DFT results

Compound; Space group; Case; Method; Remark; Result
GaSrSi; I4_1md; neutral C in an interstitial position (C_{i}), supercell size: 30 atoms; r2SCAN+D3(BJ)-ATM; -; mean density of states in a window of roughly ±0.4 eV centred on E_F 0.353 states/eV per atom
Ag5Pd3; Cmmm; -; r2SCAN+SOC; -; mean density of states in a window of roughly ±0.4 eV centred on E_F 0.357 states/eV per atom
InPd2Np2; P4/mbm; Ga on the In site (GaIn), site fraction 1/6; DFT (PBEsol); not the ground state; "mean density of states in a window of roughly ±0.4 eV centred on E_F 2.872 states/eV per atom; electron spin polarization in an energy window around E_F 77.74 %; total magnetic moment per cell 46.8 μ_B; maximum atom-resolved spin moment 3.433 μ_B"
Ni11PdPtFe3; Pmm2; Ru on the Fe site (RuFe) (site 1 of 3), site fraction 1/6; r2SCAN meta-GGA; -; "mean density of states in a window of roughly ±0.4 eV centred on E_F 0.820 states/eV per atom; electron spin polarization in an energy window around E_F -63.06 %; total magnetic moment per cell 35.71 μ_B; maximum atom-resolved spin moment 3.293 μ_B"
AgZr2S4; Fd-3m; Se on the S site (SeS), site fraction 1/32; vdW-DF-cx; -; mean density of states in a window of roughly ±0.4 eV centred on E_F 0.412 states/eV per atom
Y2SiSe; P4/mmm; neutral Y vacancy defect (VY) (next to 2 Se and 4 Si), supercell size: 32 atoms; MN12-SX; -; mean density of states in a window of roughly ±0.4 eV centred on E_F 0.268 states/eV per atom
Mg2LaInSi; I4mm; Pb substituting for Mg, 1 in 10; DFT (PBEsol); -; mean density of states in a window of roughly ±0.4 eV centred on E_F 0.488 states/eV per atom
ThCr2Si2-type BaRu2As2; I4/mmm; Zn substituting for As, 25% Zn; LDA (VWN); -; mean density of states in a window of roughly ±0.4 eV centred on E_F 0.552 states/eV per atom
PtRuHfSi2; I-4m2; -; r2SCAN+SOC; -; mean density of states in a window of roughly ±0.4 eV centred on E_F 0.341 states/eV per atom
CrB-type YSi; -; -; HISS; -; mean density of states in a window of roughly ±0.4 eV centred on E_F 0.395 states/eV per atom
Zr8CN7; P4/mmm; neutral N vacancy defect (VN) (site 4 of 4), supercell size: 32 atoms; DFT-LDA; -; mean density of states in a window of roughly ±0.4 eV centred on E_F 0.325 states/eV per atom
AlB2-type ZrB2; P6/mmm; Gd on the Zr site (GdZr), site fraction 1/8; DFT-LDA; -; "mean density of states in a window of roughly ±0.4 eV centred on E_F 0.112 states/eV per atom; electron spin polarization in an energy window around E_F -1.38 %; total magnetic moment per cell 6.971 μ_B; maximum atom-resolved spin moment 6.891 μ_B"